DFT results

When Ba2 Hf1 O4 (001) [#139] is calculated with r2SCAN+rVV10, the surface energy is 0.7 J/m².
We ran r2SCAN on the (130) surface of SnSi9 [I-4] and found that its surface energy is 1.4 J/m².
We ran r2SCAN on Al3 Cu1 Pr1 (112) [#107] and found that its surface energy is 1.3 J/m².
When La3 O1 Si2 (010) [#15] is calculated with r2SCAN, the surface energy is 0.7 J/m².